Crystal, Symmetry, System, Functional, Remark, Result
SnSiSe3, P21/c, "Se vacancy, site 4e at 0.51 0.72 0.81, in the growth that favours it most", r2SCAN+rVV10 with HSE06 band edges, -, formation energy with Fermi level at valence band top (charge +2) 0.03 eV
NdAuSn, P63mc, "(10-12) slab, outermost layer Au, subsurface Sn and 2 Nd", r2SCAN, -, work function 3.6 eV
YScN2, P4/mmm, "(110) slab, outermost layer YScN2, subsurface YScN2", r2SCAN, -, tensile surface stress averaged over directions 2.8 N/m
LiNbO3-type MgTiO3, -, Cl incorporated on the O sublattice, HSE06, further charges may be stable, transition level above valence band (+1/0) 4.25 eV; transition level below conduction band (+1/0) 0.86 eV